DFT results

amorphous Zr-Nb-Hf-O (cation ratio Zr:Nb:Hf = 62:24:14) / r2SCAN+rVV10 (remark: a learned potential made the glass) / amorphous limit of thermal conductivity (Cahill–Pohl) at 300 K: 1.0 W/mK / Cahill minimum lattice thermal conductivity κ_min at high temperature: 1.2 W/mK / longitudinal speed of sound: 5.54 km s⁻¹ / transverse sound velocity v_t: 2.92 km s⁻¹
amorphous ZrSiO4, antimony substituting for silicon, mean over sites / HSE06 (remark: this method failed its lab check; a learned potential made the glass) / donor level (+/0) above E_v: 3.25 eV / donor level (+/0) below E_c: 2.32 eV / acceptor level (0/-) above E_v: 2.18 eV / acceptor level (0/-) below E_c: 3.39 eV / transition level (+/-) above E_v: 2.71 eV / transition level (+/-) below E_c: 2.85 eV